First-principles data

1. La6GeTe5 (No. 164), (01-14) surface plane: r²SCAN non-dissociative H2 adsorption energy with the r2SCAN functional -0.14 eV